Calculated properties

Task: estimate the HSE06 result for Mg2CdY3Cu3 in Amm2 (-0.75% biaxial strain in the (001) plane).
Answer: calculated band gap 0.00 eV

Q: What does MACE-MPA-0 (machine-learned potential) give for BaVO3 in Pm-3m (+3% uniaxial strain along [111])?
A: The energy relative to the unstrained cell is 8.468 meV/atom and the uniaxial stress, positive in tension is 6.860 GPa.

Q: What does HSE06 give for Ge4 Ni3 Y2 Zn1 in P-4m2 (at 12 gigapascals)?
A: The volume is 14.9 Å³ per atom.

Task: estimate the PBEsol result for Ag1 Se8 Ti6 in R-3.
Answer: density of states within about 0.4 eV of the Fermi level 0.883 states/eV per atom, shear modulus (Hill average) 9.60 GPa, Young's modulus (Hill average) 27.23 GPa, elastic constant C11 61.77 GPa, elastic constant C12 40.60 GPa and elastic constant C13 49.72 GPa

Q: What does HSE06 give for Na2MnSnS4 in I-4 (on the lattice of Na2MnSnSe4)?
A: The net magnetic moment is 0.00 μB per atom.

Task: estimate the PET-OMat-S (machine-learned potential) result for La2FeIr4Si3 in P-4m2 (remark: not the ground state).
Answer: lowest optical phonon at the zone centre (negative if imaginary) 69.11 cm⁻¹

Task: estimate the PBEsol result for Al3 Hf1 Ni1 Pt2 Zr2 in Imm2.
Answer: formation energy -0.93 eV per atom

Q: What does r²SCAN give for As1 Cs1 Na2 in Fm-3m?
A: The lowest optical phonon at the zone centre (negative if imaginary) is 68.42 cm⁻¹.

Q: What does HSE06 give for Co2 Hf1 Ni2 Zn2 Zr1 in P-4m2?
A: The calculated band gap is 0.00 eV.

Task: estimate the mBJ result for cubic tin telluride (+1.5% [111] uniaxial strain).
Answer: onset of strong absorption (10 per μm) 0.827 eV, reflectance at 589 nm 72.75 %, refractive index at 589 nm 3.067, extinction coefficient at 589 nm 5.337, refractive index at 193 nm 1.522 and extinction coefficient at 193 nm 1.687
As measured, unstrained SnTe (Fm-3m) has a refractive index of 6.5 (at 1000 nm, 298 K).

Q: What does TPSS give for Co6 Pt1 Rh1 in P-6m2 (remark: doubtful: it includes the strain energy of another functional's geometry)?
A: The formation energy is -0.03 eV per atom.

Task: estimate the HSE12s result for chlorine (Cl) in Pbca (at 2 gigapascals).
Answer: calculated smallest direct gap 3.918 eV and hole mass (harmonic mean over directions) 2.521 m_e